First-principles data

r2SCAN+rVV10 gives the reaction Si-C + HF → Si-F + H-C of one molecule with one Si-C bond in hydrogenated amorphous silicon carbide (SiC:H) with 42% H (modelled as Si40C44H60) (mean over 3 typical bonds) (remark: this method missed its lab check on reaction energies; the glass is a bond-switching model) a ΔrE relative to the infinitely separated molecule and glass, negative if exoergic of -0.30 eV.
r2SCAN+rVV10 gives Mg-doped tetragonal (P42/nmc) HfO2 with Mg on 3.12% of cation sites and compensating vacancies on 1.56% of O sites (+3% biaxial strain relative to the polar phase's (111) plane, lowest-energy orientation for this phase, one Hf31MgO63 SQS cell) (remark: not checked against measurements; the tetragonal cell is distorted, and is tetragonal only on average) a pseudocubic short-axis length of 5.087 Å, an intermediate pseudo-cubic cell parameter of 5.096 Å and a max(apc, bpc, cpc) of 5.238 Å.
RPBE//rev-vdW-DF2 predicts that the elementary step CH3CH2NHCH3* + * → CH3CHNHCH3* + H* on Rh(111) (remark: not checked against measurements) has a surface reaction energy ΔE, each adsorbate in its own cell of -0.04 eV.
DD-r2SCAN gives a vacancy on the N sublattice in β-trisilicon tetranitride (N site with Si coordination number 3 and average bond distance 1.73 Å, supercell moment 0 μB for charge +3, 1 μB for charge +2) (remark: one charge is never the lowest (negative U); such barriers missed their lab check, and real ones can be far lower) a Marcus barrier height for electron trapping at the defect with charge +3 of 1.59 eV, a classical thermal barrier for hole capture from the 1D configuration-coordinate model, starting charge state +2 of 0.01 eV and a non-radiative hole-capture barrier by Marcus theory, starting from charge state +2 of 0.01 eV.
harmonic transition-state theory on optB88-vdW//rev-vdW-DF2 gives the elementary step CH2CHCCH* + * → CH2CHCC* + H* on Cu(111) (remark: the same calculation in rev-vdW-DF2 missed its lab check on barriers) a log10(kf/s⁻¹) at 200 °C of 0.2, a log10(kf/s⁻¹) at 300 °C of 2.7, a log10(kf/s⁻¹) at 400 °C of 4.5, a log10 of the reverse rate constant in s⁻¹ at 300 °C, per site at unit coverages of 4.3 and a base-10 logarithm of the reactive sticking coefficient at 300 °C of -3.6.
PBEsol on HSE06 geometries predicts that a vacancy on the N sublattice in c-boron nitride (charge 0, spin 1/2, about D2d symmetry, nucleus: N with 4 B at 1.56 Å, 3.89 Å from the atom with the most spin, mean of 8 alike) has an isotropic hyperfine parameter A_iso of ¹⁴N of 0.94 MHz, a ¹⁴N anisotropic hyperfine constant b (A∥ = a + 2b) of 0.17 MHz, a ¹⁴N quadrupole coupling constant e²qQ/h of -0.02 MHz and a site spin magnetisation (Voronoi-cell integration) of 0.003 electrons.
rev-vdW-DF2 gives Ti(CH3CH(CH3)OH)(CH3CH(CH3)O)2(NH) adsorbed on N/Ti-terminated TiN(100) a longest C-O bond length in the adsorbate of 1.47 Å and a Ti-N bond length of the adsorbed species of 1.81 Å.
HSE06 ΔSCF on HSE06+D3(BJ) geometries gives an O atom (bonded to 2 Hf at 1.97 to 1.98 Å with an angle of 133°; 2.2 Å into the amorphous HfO2 from the interface) in a stack of 1L MoS2 covered by amorphous HfO2 (remark: atoms' shifts narrowly missed their lab check; one small model of the interface) an O 1s binding energy shift relative to the average inside the amorphous HfO2 of -0.91 eV.
PBE0-D3(BJ)//ωB97X-D3(BJ) gives the gas-phase ion-pair formation e⁻ + PH2(OiPr) → PH(OiPr)⁺ + H⁻ + e⁻ (remark: not checked against measurements) a thermochemical threshold at 0 K of 10.22 eV.
optB88-vdW//rev-vdW-DF2 predicts that the reaction CH3NH* → CH3* + NH* on Si-terminated TaSi2(10-12) (remark: the same calculation in rev-vdW-DF2 missed its lab check; the surface itself rearranges) has a reaction barrier measured from the adsorbed reactant of 2.07 eV.
transition-state theory on r2SCAN+rVV10 predicts that HfCl4 adsorbed on a full inhibitor layer of butanethiol (bound by BuSH → C4H9S* + H*; 2.5 per nm²), less one molecule per cell, on clean TiC(100) (supercell area 1.21 nm², p_gas = 10 Pa) (remark: not checked against measurements; with estimated vibrations) has a log10 of the equilibrium site occupancy (fraction of sites) by the intact molecule at 250 °C, neglecting reactions of 0.0.
ωB97M-V without VV10//ωB97X-D3(BJ) predicts that gaseous TiCl3(O2CH) (name: trichloro(formato)titanium) (remark: not checked against measurements) has an isotropic static electronic polarizability of 14.3 Å^3.
r2SCAN+rVV10 predicts that w-AlN:Ga with Ga at 50% of cation sites (relaxed lattice parameters and positions (zero stress), one Al24Ga24N48 SQS, no configurational averaging) has a clamped static relative permittivity perpendicular to the c axis of 8.61 and a static dielectric constant parallel to c at constant strain, ε∥^S of 9.72.
HSE06 on r2SCAN geometries gives a Zn atom (neighbours O at 1.91, 1.97 and 1.99 Å; nearest metal In at 3.00 Å; 1.96 Å from the defect) at an O vacancy holding one H (charge 0; as H on metal; the missing O was bonded to 1 In, 1 Ga and 1 Zn; nearest metals In at 1.8 Å, Zn at 2.0 Å, Ga at 2.3 Å, In at 3.7 Å and Zn at 4.1 Å) in amorphous InGaZnO4 of low density (4.75 g/cm³) (remark: a learned potential made the glass; this form is never the stable one in HSE06) a s contribution to the local spin moment in the PAW sphere of 0.019 electrons, a p-electron spin moment of the atom within its PAW sphere of 0.025 electrons and a d-orbital spin population in the atom's PAW sphere of 0.008 electrons.
r2SCAN+rVV10//rev-vdW-DF2 predicts that the reaction cyclo[CH2CH2CH2CH2CH]* → cyclo[CH2CH2CH2CHCH]* + H* on Al/Rh-terminated RhAl(110) (remark: the same calculation in rev-vdW-DF2 missed its lab check) has a reaction barrier measured from the adsorbed reactant of 0.32 eV.
r2SCAN+rVV10//rev-vdW-DF2 predicts that the elementary step SiHF* + * → SiF* + H* on Ir(211) (remark: the same calculation in rev-vdW-DF2 missed its lab check; the saddle is mainly another motion than the bond's breaking) has a reaction barrier measured from the adsorbed reactant of 0.01 eV.
DFT (PBEsol) predicts that halite-type GaN with scandium replacing 41.7% of the host cations (relaxed lattice parameters and positions (zero stress), one Ga28Sc20N48 SQS, no configurational averaging) (remark: the same calculation in r2SCAN+rVV10 missed its lab check) has a ΔE vs. wurtzite (B4) of 217.3 meV per formula unit.
DFT (r2SCAN) predicts that wurtzite AlN with a La cation site fraction of 16.7% and every dopant column along c fully occupied (no external stress, supercell composition Al40La8N48, one polar domain) (remark: the same calculation in r2SCAN+rVV10 missed its lab check) has a piezo coefficient d33 of 3.3 pm/V, a piezo coefficient d31 of -1.9 pm/V, a piezo coefficient d15 of -6.2 pm/V and a clamped-film piezoelectric coefficient d33,f along c of 2.38 pm/V.
r2SCAN molecular dynamics predicts that the recoil ejection of GeH from the surface of H-covered Si0.5Ge0.5(100)(2×1) (two H per dimer, one on each atom) (kick along the outward normal to the group GeH as a whole, which has 1 Ge-Ge and 2 Ge-Si bonds to the surface and whose Ge lies 1.46 Å below the highest atom, 1.22 nm² cell at 0 K, one trajectory after a recoil of 9.53 eV) has a PE gain (t = 112.58 fs) of 6.86 eV, a PE gain (t = 140.42 fs) of 6.70 eV and a PE gain (t = 174.02 fs) of 6.92 eV.
rev-vdW-DF2 predicts that N in place of one Ti atom 1.3 Å below the Al-terminated Al3Ti(110) surface (N relaxes off the site) (remark: this method missed its lab check on pure metals; metastable, as a structure with a displaced host atom lies lower) has a substitutional incorporation energy (N source: gaseous NH3 minus 3/2 H2, Ti sink: crystalline Ti) of 2.06 eV and a ΔE_seg (this site minus the equivalent site at 4.0 Å depth) of 0.01 eV.
DFT (r2SCAN) gives an O vacancy decorated with NH near the interface of amorphous Al2O3 on amorphous InGaZnO4 (0.2 Å deep in a-InGaZnO4, measured from interface 1) (remark: one site in one model; a lower structure may be missing; the passivant doesn't stay bonded at the defect; includes a wider rearrangement of the stack; not checked against measurements) a binding energy with respect to a gas-phase NH radical (positive when bound) for EF at the valence band edge of amorphous InGaZnO4 of 4.12 eV.
HSE06-D3(BJ)//r2SCAN+rVV10 predicts that the etch step (*O)(*Si)(*SiCl)SiCl + Cl2(g) → (*Si)(*SiCl)SiCl2 + *OCl (Cl2 breaking the Si-O back bond; O inserted in one of its back bonds) on Cl-terminated Si(100)-(2×1) (one Cl per dimer atom) (1.18 nm² surface cell) (remark: not checked against measurements) has a reaction energy ΔEr (product relative to isolated reactants) of 2.05 eV.
r2SCAN+rVV10 gives (0001)-oriented α-quartz SiO2 taken from a bare surface of siloxane bridges to a loading of 7.0 adsorbed HF per nm² (1.44 nm² surface cell) (remark: a rebuilt layer, which a real surface needn't reach) an Ev of the slab's upper half relative to E_vac of -8.36 eV and an E_LUMO − E_vac for the upper half of the slab of -1.88 eV.
DFT (r2SCAN) predicts that polar orthorhombic (Pca21) Hf0.25Zr0.75O2 (stress-free, one quasi-random Zr24Hf8O64 cell, uniform polarization reversal with the polar and spacer layers swapping roles) (remark: the same calculation in r2SCAN+rVV10 missed its lab check; another path to the same state is lower; real films switch at far lower fields) has an intrinsic coercive field from the maximum slope of the switching path, forward of 13.8 MV/cm and a theoretical intrinsic coercivity from the steepest slope of the polarization-reversal path, backward of 13.8 MV/cm.